| Crystal | Symmetry | Case | Theory | Result |
|---|---|---|---|---|
| BaLi$_{2}$O$_{4}$Si | I-42m, no. 121 | - | B3PW91 | onset of strong absorption (10 per μm) 7.882 eV; reflectance at 589 nm 6.599 %; refractive index at 589 nm 1.691; extinction coefficient at 589 nm 0.000; refractive index at 193 nm 1.900; extinction coefficient at 193 nm 0.000 |
| FeNi9Li2 | P4/mmm | - | r2SCAN | reflectance at 589 nm 69.86 %; refractive index at 589 nm 2.471; extinction coefficient at 589 nm 4.555; refractive index at 193 nm 1.045; extinction coefficient at 193 nm 1.881 |
| N3Br | Cmc21 | at 4 GPa | rev-vdW-DF2 | hole mass (harmonic mean over directions) 3.669 m_e |
| Ge$_{2}$Ni$_{3}$Zr | P6$_{3}$/mmc, no. 194 | on the lattice of TiNi3Ge2 | r2SCAN | mean distance to the nearest neighbour 2.426 Å; mean distance from the Zr site to its 14 nearest neighbours 2.763 Å |
| Sc5Fe4Cu | P4/mmm | - | PBEsol | formation energy -0.11 eV/atom |
| AsSTa | Immm, no. 71 | - | PET-MAD-S 1.6 (machine-learned potential) | lowest optical phonon at the zone centre (negative if imaginary) 93.93 cm⁻¹ |
| GaInLa$_{4}$Rh$_{4}$ | C2/m, no. 12 | - | WC | density of states within about 0.2 eV of the Fermi level 0.777 states/eV per atom |
| CoGa$_{5}$LaNi | C2, no. 5 | - | SevenNet-0 (machine-learned potential) | volume 17.1 Å³/atom |